First-principles data

With DFT-r2SCAN, we obtain for the random-alloy phase of V0.75Sc0.25N (Fm-3m) a formation energy of -1.44 eV atom⁻¹.
Calculations on the (210) surface of Ba2MnUO6 (Fm-3m) (ending in O (out of MnUO4) over Ba2O (out of Ba2O2) and MnUO4 and, on the other side, ending in O (out of Ba2O2) over MnUO3 (out of MnUO4) and Ba2O2) with r²SCAN+U yield a γ_avg of 0.92 J m⁻², an occupied surface-state energy relative to the VBM of 0.27 eV and a mean tensile surface stress averaged over in-plane directions of 0.9 N/m.
Calculations on a cubic NbNi4Rh(1 1 1) slab (F-43m) (Rh-terminated, with Ni beneath) with DFT-r2SCAN yield a WF of 4.89 eV.
With DFT-HSE06, we obtain for a trigonal W2MoSe6(0001) slab (P3m1) (Se-terminated, with W, Se, Se and Mo beneath, from the bulk band edges) an E_vac − E_VBM of 5.25 eV.
With r²SCAN+rVV10, we obtain for monoclinic MgMoO4 (C2/c) a formation energy of -2.48 eV atom⁻¹. Measurements on MgMoO4 (monoclinic, C2/m) find a formation enthalpy of -1400.4 kJ/mol, or -2.419 eV/atom (298 K).
Calculations on a Te interstitial in monoclinic BaTe4O9 (C2/c) with r²SCAN with HSE06 band edges (remark: further charges may be stable) yield a zero-phonon transition energy for electron capture by the q = +1 defect of 2.56 eV, a lattice reorganization energy λ (e⁻ capture, initial q = +1) of 0.66 eV, an average phonon energy ⟨ħω⟩ for electron trapping at a defect of charge +1 of 58 meV, a lower-bound Huang-Rhys factor for capture of an electron by the defect with charge +1 of 11.4, a classical barrier for electron capture by multiphonon emission at a center of charge +1 of 1.37 eV and a luminescence peak if a centre of charge +1 captures an electron radiatively of 1.90 eV.
Calculations on a B-on-O substitution in baddeleyite (ZrO2) (Wyckoff 4e, x = 0.43, y = 0.17, z = 0.66) with r²SCAN with HSE06 band edges (remark: further charges may be stable) yield an emission bandwidth at room temperature for hole capture by a center of charge +1 of 0.60 eV.
With DFT-HSE06, we obtain for a tetragonal Ag3CuIn4Te8(1 1 0) slab (P-4) (AgCuIn2Te4-terminated, with Te beneath, from the bulk band edges) an E_vac − E_VBM of 5.40 eV.
With DFT-HSE06, we obtain for interstitial H in BaPd(SO4)2 (C2/m) a (+/0) thermodynamic transition level above the valence band edge of 1.93 eV and a (+/0) thermodynamic transition level below the conduction band edge of 1.39 eV.
Calculations on a rhombohedral InGeTe3(10-17) slab (R-3) (Te-terminated, with Te (out of GeTe), Ge (out of GeTe), In, Te and Te beneath) with r²SCAN+rVV10 yield a calculated band gap energy at the crystal face of 0.87 eV.
Calculations on a C-on-O substitution in orthorhombic Zr2WO4(PO4)2 (crystallographic site 8d, x/a = 0.07, y/b = 0.35, z/c = 0.87) with r²SCAN with HSE06 band edges yield a (-/2-) thermodynamic transition level above the valence band edge of 3.97 eV and a (-/2-) thermodynamic transition level below the conduction band edge of 1.30 eV.
Calculations on F on O's site in Cs2O2 (Immm) with DFT-HSE06 (remark: further charges may be stable) yield a (0/-) thermodynamic transition level above the valence band edge of 1.22 eV and a (0/-) thermodynamic transition level below the conduction band edge of 2.01 eV.
With PBE0, we obtain for a defect pair of a Lu-on-Hf substitution and a Ba-on-Hf substitution in m-HfO2 (remark: the host may rearrange around Ba_Hf–Lu_Hf(-1)) a (-/3-) thermodynamic transition level above the valence band edge of 2.27 eV.
With DFT-r2SCAN, we obtain for an orthorhombic Zr2Al3(0 1 0) slab (Fdd2) (Al-terminated, with Zr beneath and, on the other side, Zr-terminated, with Al beneath) a γ_avg of 2.10 J m⁻² and a mean tensile surface stress averaged over in-plane directions of 1.5 N/m.
Calculations on the random-alloy phase of CuGaS0.5Te1.5 (I-42d) with DFT-HSE06 yield a calculated E_gap of 1.19 eV.
With r²SCAN with HSE06 band edges, we obtain for a C-on-O substitution in δ-BiB3O6 (lattice site 4a (0.21 0.31 0.54), growth environment most favourable for its incorporation) a defect formation energy at the valence band maximum (q = +4) of -4.90 eV, a defect formation energy at the valence band maximum (q = +3) of -2.31 eV, a defect formation energy at the valence band maximum (q = +1) of 1.99 eV, a defect formation energy at the valence band maximum (q = 0) of 4.55 eV, a defect formation energy at the valence band maximum (q = -1) of 7.81 eV and a defect formation energy at the valence band maximum (q = -2) of 10.86 eV.
Calculations on the random-alloy phase of Sc0.25Al0.75F3 (R-3c) with DFT-r2SCAN yield a V/N of 11.6 Å3/atom.
Calculations on an interstitial H atom in Bi2Pt2O7 pyrochlore with DD-RSH-CAM yield a (+/0) thermodynamic transition level above the valence band edge of 1.78 eV and a (+/0) thermodynamic transition level below the conduction band edge of 0.68 eV.
With r²SCAN with HSE06 band edges, we obtain for a Mg-on-Na substitution in cubic Na6CdCl8 (Fm-3m) (remark: further charges may be stable) a (+/0) thermodynamic transition level above the valence band edge of 4.02 eV and a (+/0) thermodynamic transition level below the conduction band edge of 1.58 eV.
With r²SCAN+rVV10, we obtain for a monoclinic CuGaTeSe(0 1 0) slab (Cc) (GaTeSe-terminated, with Cu beneath) a direction-averaged surface stress (tensile positive) of 0.6 N/m.
Calculations on an orthorhombic MgZnO2(1 0 0) slab (Pna21) (MgZnO2-terminated, with MgZnO2 beneath) with DFT-r2SCAN yield a surface energy σ of 1.30 J m⁻².
With r²SCAN with HSE06 band edges, we obtain for O vacancy in AgBiCr2O8 (I-4) (site 8g at 0.12 0.24 0.42) (remark: further charges may be stable; By its imaginary polar vibration the perfect crystal would distort at 0 K, and these numbers are for the undistorted form) a (2+/+) thermodynamic transition level above the valence band edge of 1.63 eV and a (2+/+) thermodynamic transition level below the conduction band edge of 0.91 eV.
With r²SCAN with HSE06 band edges, we obtain for a Li-on-Zn substitution in trigonal SrZn2As2 (P-3m1) a (0/-) thermodynamic transition level above the valence band edge of 0.01 eV and a (0/-) thermodynamic transition level below the conduction band edge of 1.13 eV.
With r²SCAN+rVV10 with HSE06 band edges, we obtain for a Re-on-Mo substitution in trigonal WMoS4 (P-3m1) an emission bandwidth at room temperature for hole capture by a center of charge 0 of 0.28 eV.
Calculations on the (011) surface of CaGeSiO5 (C2/c) (ending in O over 2 O and CaO) with DFT-r2SCAN yield an occupied surface-state energy relative to the VBM of 0.59 eV, an energy of the lowest unoccupied surface state below the CBM of 0.20 eV and a direction-averaged surface stress (tensile positive) of -0.2 N/m.
With r²SCAN with HSE06 band edges, we obtain for F on O's site in α-PbO2-type SnO2 (Pbcn) (in the growth that favours it most) a defect formation energy at the valence band maximum (q = +1) of -2.79 eV and a defect formation energy at the valence band maximum (q = 0) of 0.32 eV.
With r²SCAN+rVV10, we obtain for triclinic Tm2Te5O13 (P-1) (remark: 4f levels left out) a layer exfoliation energy of 49.2 meV/Å^2, an exfoliation energy E_exf of 69 meV/atom, a depth of the monolayer valence band maximum below the vacuum level of 5.80 eV and a monolayer EA of 2.23 eV.
With r²SCAN with HSE06 band edges, we obtain for a Cu vacancy in tetragonal Cu2InAlSe4 (I-4) (Wyckoff position 2c at (0, 0.5, 0.25), growth conditions giving the defect its lowest formation energy) a midgap formation energy of -0.13 eV.
Calculations on a small hole polaron in monoclinic Ag2In2Te3S (C2) with r²SCAN+rVV10 (remark: no self-trapped carrier was found) yield a trapping energy of 0.00 eV.
With DFT-r2SCAN, we obtain for a (0 0 1) slab of lautite (CuAsS) (S-terminated, with As beneath) a direction-averaged surface stress (tensile positive) of -0.7 N/m.
Calculations on a cubic Ag3Sn(1 1 0) slab (Fm-3m) (Ag3Sn-terminated, with Ag3Sn beneath) with DFT-r2SCAN yield a surface energy σ of 0.67 J m⁻².
With r²SCAN with HSE06 band edges, we obtain for a S vacancy in monoclinic Rb2Ag4S3 (C2/m) (crystallographic site 4i, (x, y, z) = (0.03, 0, 0.77)) (remark: further charges may be stable) a (2+/0) thermodynamic transition level above the valence band edge of 0.40 eV and a (2+/0) thermodynamic transition level below the conduction band edge of 0.53 eV.